Computed values

formula, space group, functional, magnetic moment [μB per atom]
Li₃Rh₂Sn₃ intermetallic, "R3m, #160", r²SCAN, 0.00